DFT results

According to RPBE on r2SCAN geometries, vacancy-mediated Al diffusion in RuSi [Pm-3m, No. 221] (substitutional on the Ru site, paired with V_Ru) (remark: not checked against measurements; may not be converged with the cell's size) has an Eb(solute–vacancy), with Eb > 0 for attraction of 0.21 eV. At the PBEsol on r2SCAN geometries level, vacancy-mediated Rh diffusion in HfC [Fm-3m, No. 225] (substitutional on the C site, paired with V_C) (remark: not checked against measurements) shows an Eb(solute–vacancy), with Eb > 0 for attraction of 0.33 eV. According to RPBE on r2SCAN geometries, vacancy-mediated Nb diffusion in TiSi [Pnma, No. 62] (on the Ti site, paired with a V_Ti, axes b < c < a) (remark: not checked against measurements) has an Eb(solute–vacancy), with Eb > 0 for attraction of 0.10 eV. According to RPBE on r2SCAN geometries, Sb migration by the vacancy mechanism in Mo3Al [Pm-3n] (starting from Sb on Mo's site and a vacancy of Mo, whose lowest pair has Sb moved to Al's site) (remark: not checked against measurements; the host rearranges differently round the pair and the lone vacancy) has an Eb(solute–vacancy), with Eb > 0 for attraction of 1.62 eV. According to optB86b-vdW on r2SCAN geometries, Ag migration by the vacancy mechanism in IrAl [Pm-3m] (on Ir's site, paired with a vacancy of Ir) (remark: not checked against measurements) has an Eb(solute–vacancy), with Eb > 0 for attraction of -0.04 eV. At the PBEsol on r2SCAN geometries level, vacancy-mediated Cr diffusion in NbC [Fm-3m, No. 225] (substitutional on the Nb site, paired with V_Nb) (remark: not checked against measurements; the ideal crystal is unstable in this method) shows an Eb(solute–vacancy), with Eb > 0 for attraction of 0.07 eV. According to optB86b-vdW on r2SCAN geometries, vacancy-mediated Sn diffusion in Ni2Al3 [P-3m1, No. 164] (initial configuration Sn on Ni site plus V(Ni), ground-state pair has Sn shifted to the Al site) (remark: not checked against measurements; the host rearranges differently round the pair and the lone vacancy) has an Eb(solute–vacancy), with Eb > 0 for attraction of 1.20 eV. According to optB86b-vdW on r2SCAN geometries, vacancy-mediated Ga diffusion in HfN [Fm-3m, No. 225] (substitutional on the Hf site, paired with V_Hf) (remark: not checked against measurements) has an Eb(solute–vacancy), with Eb > 0 for attraction of 0.22 eV. At the RPBE on r2SCAN geometries level, vacancy-mediated Ca diffusion in Ni3Si [Pm-3m, No. 221] (substitutional on the Ni site, paired with V_Ni) (remark: not checked against measurements; the host rearranges differently round the pair and the lone vacancy; in the lowest pair an atom of Si has filled the Ni vacancy and left its own site empty) shows an Eb(solute–vacancy), with Eb > 0 for attraction of 1.21 eV. According to DFT (r2SCAN), vacancy-mediated Cr diffusion in Mo2C [Pbcn, No. 60] (substituting for Mo, with an Mo vacancy partner, cell setting a < c < b) (remark: not checked against measurements) has an Eb(solute–vacancy), with Eb > 0 for attraction of 0.16 eV. At the RPBE on r2SCAN geometries level, vacancy-mediated Co diffusion in Mo3Si [Pm-3n, No. 223] (substitutional on the Mo site, paired with V_Mo) (remark: not checked against measurements) shows an Eb(solute–vacancy), with Eb > 0 for attraction of 0.23 eV. According to optB86b-vdW on r2SCAN geometries, vacancy-mediated Au diffusion in MoN [Pnma, No. 62] (on the Mo site, paired with a V_Mo, axes b < c < a) (remark: not checked against measurements; the perfect host can distort, which makes this less sure; a structure wasn't relaxed in its final electronic state) has an Eb(solute–vacancy), with Eb > 0 for attraction of 1.07 eV. At the PBEsol on r2SCAN geometries level, vacancy-mediated Mg diffusion in ZrSi2 [Cmcm, No. 63] (replacing Si, paired with a vacancy on the Si sublattice, axis lengths c < a < b) (remark: not checked against measurements) shows an Eb(solute–vacancy), with Eb > 0 for attraction of -0.14 eV. At the PBEsol on r2SCAN geometries level, vacancy-mediated vanadium diffusion in Ta2N [P-31m, No. 162] (substitutional on the Ta site, paired with V_Ta) (remark: not checked against measurements) shows an Eb(solute–vacancy), with Eb > 0 for attraction of 0.18 eV. According to RPBE on r2SCAN geometries, vacancy-mediated Li diffusion in Nb2N [P-31m, No. 162] (substitutional on the Nb site, paired with V_Nb) (remark: not checked against measurements) has an Eb(solute–vacancy), with Eb > 0 for attraction of 0.30 eV. At the optB86b-vdW on r2SCAN geometries level, vacancy-mediated La diffusion in TaN [P-6m2, No. 187] (substitutional on the Ta site, paired with V_Ta) (remark: not checked against measurements; may not be converged with the cell's size; a structure wasn't relaxed in its final electronic state) shows an Eb(solute–vacancy), with Eb > 0 for attraction of 1.92 eV. At the DFT (r2SCAN) level, vacancy-mediated Sn diffusion in TiN [Fm-3m, No. 225] (substitutional on the N site, paired with V_N) (remark: not checked against measurements) shows an Eb(solute–vacancy), with Eb > 0 for attraction of 0.33 eV. According to DFT (r2SCAN), vacancy-mediated Rh diffusion in RuTi [Pm-3m, No. 221] (initial configuration Rh on Ti site plus V(Ti), ground-state pair has Rh shifted to the Ru site) (remark: not checked against measurements; the host rearranges differently round the pair and the lone vacancy) has an Eb(solute–vacancy), with Eb > 0 for attraction of 0.05 eV. At the DFT (r2SCAN) level, vacancy-mediated K diffusion in Re [P63/mmc, No. 194] (substitutional on the Re site, paired with V_Re) (remark: not checked against measurements; may not be converged with the cell's size) shows an Eb(solute–vacancy), with Eb > 0 for attraction of 2.09 eV. At the optB86b-vdW on r2SCAN geometries level, vacancy-mediated Mn diffusion in NbAl3 [I4/mmm, No. 139] (substitutional on the Al site, paired with V_Al) (remark: not checked against measurements) shows an Eb(solute–vacancy), with Eb > 0 for attraction of -0.08 eV. According to DFT (r2SCAN), vacancy-mediated Bi diffusion in NbN [P-6m2, No. 187] (substitutional on the N site, paired with V_N) (remark: not checked against measurements) has an Eb(solute–vacancy), with Eb > 0 for attraction of 0.56 eV. According to optB86b-vdW on r2SCAN geometries, vacancy-mediated Mg diffusion in NbB2 [P6/mmm, No. 191] (substitutional on the Nb site, paired with V_Nb) (remark: not checked against measurements) has an Eb(solute–vacancy), with Eb > 0 for attraction of 0.03 eV. According to RPBE on r2SCAN geometries, vacancy-mediated Ir diffusion in Ti2AlC [P63/mmc, No. 194] (substitutional on the Al site, paired with V_Al) (remark: not checked against measurements) has an Eb(solute–vacancy), with Eb > 0 for attraction of 0.33 eV. At the PBEsol on r2SCAN geometries level, Os migration by the vacancy mechanism in Nb4N3 [I4/mmm] (on Nb's site, paired with a vacancy of Nb) (remark: not checked against measurements) shows an Eb(solute–vacancy), with Eb > 0 for attraction of 0.23 eV.